With r2SCAN+rVV10, we obtain for the reaction O-H* + HfCp2Cl2 → O-Hf(C5H5)2Cl* + HCl (HfCp2Cl2 = dichlorobis(cyclopentadienyl)hafnium) on model SiOCH: methylated a-SiO2, 2.8 Si-CH3 nm⁻², 1.4 OH nm⁻² (lateral cell area: 1.45 nm²) (remark: one patch of a glass that a learned potential made; the slab may have a lower form) a d(Hf–O) of the new bond in the product of 1.99 Å.